Computed values

Calculations on Ba$_{2}$CoUO$_{6}$ in Fm$\bar{3}$m with r2SCAN+U yield a Pugh ratio (K/G) of 2.43, a compressional wave velocity of 5.02 km s⁻¹, a v$_{t}$ of 2.59 km s⁻¹, a mean acoustic wave velocity of 2.90 km s⁻¹, a Debye temperature of 351 K and an amorphous limit of the lattice thermal conductivity of 0.94 W/m-K.